[optB88-vdW] monoclinic CdMgHg2S3Se [Pm, #6] (remark: doubtful: it includes the strain energy of another functional's geometry): E_mix (ref. CdHg3S3Se and CdMg3S3Se, both Amm2) = 5.583 meV atom⁻¹